Computed values

TiRuAgAl (space group I-4m2) by r²SCAN => lattice parameter along the a axis 3.748 angstrom, length of lattice vector c 8.589 angstrom, calculated density 7.811 g/cm^3, nearest-neighbor distance averaged over all atoms 2.650 angstrom, closest atom–atom distance 2.650 angstrom
Bi2Sb4Te9 (space group P3m1), Sn replacing Sb (site 2 of 4), substituted fraction x = 1/12 by r2SCAN+D3(BJ) => lattice parameter along the a axis 4.311 angstrom, length of lattice vector c 31.20 angstrom, average distance from the dopant site to its 6 nearest neighbors 3.095 angstrom, volume change per atom -0.314 %